Calculated properties

| Crystal | System | Method | Remark | SHR in charge state -1, from the geometry of charge state -2 | Effective vibrational quantum ħΩ at charge -1 along the generalized coordinate Q between charge states -1 and -2 [meV] | SHR in charge state -2, from the geometry of charge state -1 | Effective vibrational quantum ħΩ at charge -2 along the generalized coordinate Q between charge states -1 and -2 [meV] | Emission bandwidth at 0 K for hole capture by a center of charge -2 [eV] |
|---|---|---|---|---|---|---|---|---|
| sapphire (Al₂O₃) | C-on-Al substitution, net spin 0 μB at charge -1 and 1 μB at charge -2, in a metastable form at charge -1 | HISS | it has rearranged away from the named sites; one charge is never the lowest (negative U); one vibration describes it poorly; such values missed their lab check | 33 | 90 | 23 | 87 | 0.62 |